compound; space group; case; functional; result
trigonal Br6 Ga1 Pa1 Rb1; P-31c, no. 163; -; HSE06; calculated band gap 3.40 eV
cubic Au1 Co2 S4; Fd-3m, no. 227; -; r2SCAN; "plasma energy ħω_p 2.81 eV; RMS Fermi velocity 3.30 ×10⁵ m/s; bulk resistivity × electron mean free path 21.4 ×10⁻¹⁶ Ω m²"
monoclinic Pd6 Sb1 Sr2; C2/m, no. 12; -; r2SCAN; "unscreened Drude ħω_p 3.73 eV; lowest principal unscreened plasma frequency 3.25 eV; negative of the ratio of the real to the imaginary part of the permittivity at 633 nm 0.28; total solar absorptance of an opaque surface 43 %; luminous transmittance of a 10 nm thick film 36 %; spectral extent of optical hyperbolicity 0.00 eV"
cubic B1 Ru6 W2; Fm-3m, no. 225; -; r2SCAN; "⟨q_Bader⟩(W) 0.95 e; ⟨q_Bader⟩(Ru) -0.32 e; ⟨q_Bader⟩(B) 0.00 e"
triclinic C10H12O14Y2; P-1, no. 2; -; r2SCAN+rVV10; "Vzz(Y) -3.95 ×10²¹ V/m²; EFG asymmetry parameter η at the Y site 0.71"
trigonal Bi2 Cu1 Ni1; P-3m1, no. 164; -; r2SCAN; DOS at EF with SOC 0.39 per eV per atom
rhombohedral F3 Mo1; R-3c, no. 167; -; r2SCAN+U; "⟨q_Bader⟩(Mo) 2.22 e; ⟨q_Bader⟩(F) -0.74 e"
Sr2PtZn6; P-3m1; -; r2SCAN; average volume per atom 19.6 Å^3/atom
orthorhombic Cr1 Ru3; Pmm2, no. 25; -; r2SCAN; "electron occupation of the 3d subshell per chromium atom 4.9; chromium 3d band centre (filled states only, Fermi level at zero) -2.17 eV; electron occupation of the 4d subshell per ruthenium atom 7.2; ruthenium 4d band centre (filled states only, Fermi level at zero) -3.05 eV"
rhombohedral Ag1 Ba3 Pu1 S6; R-3c, no. 167; -; r2SCAN+rVV10; "Vzz(Ag) -2.07 ×10²¹ V/m²; EFG asymmetry parameter η at the Ag site 0.00; Vzz(Ba) -5.56 ×10²¹ V/m²; EFG asymmetry parameter η at the Ba site 0.98; magnitude of e²qQ/h at the Ba site 31.7 MHz; highest Ba NQR frequency 18.2 MHz"
Y6RhTe2; Pnma; -; r2SCAN+rVV10; formation energy -0.94 eV/atom
monoclinic As1 Ir1 La4 Se2; P2/m, no. 10; 193Ir Mössbauer spectrum; r2SCAN+rVV10; isomer shift at Ir nuclei with respect to a metallic Ir absorber 3.67 mm/s